First-principles data

the gas-phase ion-pair formation e⁻ + Rh(CO)(NO) → Rh(NO)⁻ + CO⁺ + e⁻ by r2SCAN-D4//ωB97X-D3(BJ) (remark: not checked against measurements) => 0 K thermochemical threshold energy 15.10 eV
gas-phase ion-pair formation e⁻ + HfF4(NMe3) → HfF4⁻ + NMe3⁺ + e⁻ by ωB97M-V//ωB97X-D3(BJ) (remark: not checked against measurements) => 0 K thermochemical threshold energy 8.59 eV
electron-impact ion-pair formation from gas-phase SnH$_3$(CF$_3$) yielding SnH$_3$⁺ and CF$_3$⁻ by ωB97M-V//ωB97X-D3(BJ) (remark: not checked against measurements) => 0 K thermochemical threshold energy 8.62 eV
dissociative electron attachment to gas-phase C$_3$F$_6$ forming CF$_3$⁻ and C$_2$F$_3$, parent molecule: hexafluoropropene by ωB97M-V//ωB97X-D3(BJ) (remark: not checked against measurements) => 0 K thermochemical threshold energy 2.95 eV
electron-induced ion-pair dissociation of gaseous WOF$_4$(AsH$_3$) into AsH$_3$⁺ and WOF$_4$⁻ by B2GP-PLYP-D3(BJ)//ωB97X-D3(BJ) (remark: not checked against measurements) => 0 K thermochemical threshold energy 7.85 eV
gas-phase dissociative ionization e⁻ + SiCl2(OEt) → SiCl2 + OEt⁺ (rearranged) + 2 e⁻ by ωB97M-V//ωB97X-D3(BJ) (remark: not checked against measurements) => 0 K thermochemical threshold energy 9.11 eV
gas-phase dissociative ionization e⁻ + SeH(OMe) → Se(OMe) + H⁺ + 2 e⁻ by CCSD(T)//ωB97X-D3(BJ) (remark: not checked against measurements) => 0 K thermochemical threshold energy 16.57 eV
the gas-phase ion-pair formation e⁻ + Si(vinyl)Cl2 → SiCl2⁻ + C2H3⁺ + e⁻ by CCSD(T)//ωB97X-D3(BJ) (remark: not checked against measurements) => 0 K thermochemical threshold energy 9.81 eV
gas-phase ion-pair formation e⁻ + YHEt2 → YHEt⁺ (rearranged) + C2H5⁻ + e⁻ by r2SCAN-D4//ωB97X-D3(BJ) (remark: not checked against measurements) => 0 K thermochemical threshold energy 8.58 eV
gas-phase reaction e + TaCl$_3$(OH) → OH⁺ + TaCl$_3$ + 2e by B2GP-PLYP-D3(BJ)//ωB97X-D3(BJ) (remark: not checked against measurements; a ground state's spin is unsure) => 0 K thermochemical threshold energy 17.85 eV
gas-phase dissociative ionization e⁻ + Fe(chd)(CO)2 → Fe(chd)(CO) + CO⁺ + 2 e⁻, chd: 1,3-cyclohexadiene by PBE0-D3(BJ)//ωB97X-D3(BJ) (remark: not checked against measurements; the double hybrid and the other functionals disagree; a ground state's spin is unsure) => 0 K thermochemical threshold energy 15.11 eV
Ni(C$_2$H$_4$)(CO)⁻ + CO channel of dissociative attachment to Ni(C$_2$H$_4$)(CO)$_2$ in the gas phase by B2GP-PLYP-D3(BJ)//ωB97X-D3(BJ) (remark: not checked against measurements; the double hybrid and the other functionals disagree; spin-contaminated) => 0 K thermochemical threshold energy 3.06 eV
gas-phase ion-pair formation e⁻ + RhCp(CO)(CNMe) → Rh(CO)(CNMe)⁺ + Cp⁻ + e⁻, CNMe: methyl isocyanide by PBE0-D3(BJ)//ωB97X-D3(BJ) (remark: not checked against measurements; a ground state's spin is unsure) => 0 K thermochemical threshold energy 8.61 eV
gas-phase dissociative electron attachment e⁻ + Si(OH)2(OMe)2 → Si(OH)2(OMe)⁻ + OCH3 by PBE0-D3(BJ)//ωB97X-D3(BJ) (remark: not checked against measurements) => 0 K thermochemical threshold energy 3.76 eV
gas-phase dissociative electron attachment e⁻ + Hf(NH2)2(NMe2) → Hf(NH2)2 + NMe2⁻ by r2SCAN-D4//ωB97X-D3(BJ) (remark: not checked against measurements; the spin-orbit correction may lower a closed shell slightly too much) => 0 K thermochemical threshold energy 3.71 eV
the gas-phase dissociative electron attachment e⁻ + ZrCp(OH)3 → Zr(OH)3 + Cp⁻ by r2SCAN-D4//ωB97X-D3(BJ) (remark: not checked against measurements) => 0 K thermochemical threshold energy 2.09 eV
gas-phase dissociative electron attachment e⁻ + SiH3(iBu) → SiH2(iBu) + H⁻ by r2SCAN-D4//ωB97X-D3(BJ) (remark: not checked against measurements) => 0 K thermochemical threshold energy 3.04 eV
gas-phase dissociative ionization e⁻ + Ru(allyl)I(CO)3 → RuI(CO)3⁺ + allyl + 2 e⁻ by PBE0-D3(BJ)//ωB97X-D3(BJ) (remark: not checked against measurements) => 0 K thermochemical threshold energy 10.31 eV
the gas-phase dissociative ionization e⁻ + C3H8 → nPr⁺ (rearranged) + H + 2 e⁻, parent molecule: propane by B2GP-PLYP-D3(BJ)//ωB97X-D3(BJ) (remark: this method's mean absolute error is over its lab check's limit) => 0 K thermochemical threshold energy 11.39 eV
gas-phase dissociative ionization e⁻ + AcOMe → CH3CO⁺ + OCH3 + 2 e⁻, parent molecule: methyl acetate by B2GP-PLYP-D3(BJ)//ωB97X-D3(BJ) (remark: this method's mean absolute error is over its lab check's limit) => 0 K thermochemical threshold energy 11.11 eV
the gas-phase dissociative ionization e⁻ + SiF2ClI → SiF2Cl⁺ + I + 2 e⁻ by B2GP-PLYP-D3(BJ)//ωB97X-D3(BJ) (remark: not checked against measurements) => 0 K thermochemical threshold energy 11.80 eV
gas-phase dissociative electron attachment e⁻ + B(CH2Ph)Cl2 → B(CH2Ph)Cl + Cl⁻ by PBE0-D3(BJ)//ωB97X-D3(BJ) (remark: not checked against measurements) => 0 K thermochemical threshold energy 1.62 eV
gas-phase dissociative ionization e⁻ + AcOtBu → tBu + OAc⁺ (rearranged) + 2 e⁻, parent molecule: tert-butyl acetate by ωB97M-V//ωB97X-D3(BJ) => 0 K thermochemical threshold energy 11.40 eV
gas-phase dissociative ionization e⁻ + SiF(NMe2)3 → SiF(NMe2)2⁺ + NMe2 + 2 e⁻ by PBE0-D3(BJ)//ωB97X-D3(BJ) (remark: not checked against measurements) => 0 K thermochemical threshold energy 10.05 eV
gas-phase EI fragmentation pathway MnO$_3$Cl + e⁻ → MnO$_3$ + Cl⁺ + 2e⁻ by B2GP-PLYP-D3(BJ)//ωB97X-D3(BJ) (remark: not checked against measurements; the double hybrid and the other functionals disagree) => 0 K thermochemical threshold energy 16.69 eV
electron-impact ion-pair formation from gas-phase Sn(O$_2$CH)$_2$ yielding Sn(O$_2$CH)⁺ and O$_2$CH⁻ by r2SCAN-D4//ωB97X-D3(BJ) (remark: not checked against measurements) => 0 K thermochemical threshold energy 7.83 eV
the gas-phase dissociative ionization e⁻ + GaO(OH) → GaO⁺ + OH + 2 e⁻ by B2GP-PLYP-D3(BJ)//ωB97X-D3(BJ) (remark: not checked against measurements) => 0 K thermochemical threshold energy 13.81 eV
electron-impact ion-pair formation from gas-phase SiH(NH$_2$)$_2$ yielding SiH(NH$_2$)⁺ and NH$_2$⁻ by PBE0-D3(BJ)//ωB97X-D3(BJ) (remark: not checked against measurements) => 0 K thermochemical threshold energy 10.66 eV
reaction BF$_3$(OH$_2$)(g) + e⁻ → BF$_2$(OH$_2$)(g) + F⁻(g) by r2SCAN-D4//ωB97X-D3(BJ) (remark: not checked against measurements) => 0 K thermochemical threshold energy 3.90 eV
the gas-phase dissociative electron attachment e⁻ + AsH(OH) → AsH + OH⁻ by PBE0-D3(BJ)//ωB97X-D3(BJ) (remark: not checked against measurements) => 0 K thermochemical threshold energy 1.64 eV
the gas-phase dissociative electron attachment e⁻ + GaMe2Br → GaMe2⁻ + Br by CCSD(T)//ωB97X-D3(BJ) (remark: not checked against measurements) => 0 K thermochemical threshold energy 3.09 eV
gas-phase dissociative electron attachment e⁻ + TiMeF → TiF + CH3⁻ by PBE0-D3(BJ)//ωB97X-D3(BJ) (remark: not checked against measurements) => 0 K thermochemical threshold energy 2.73 eV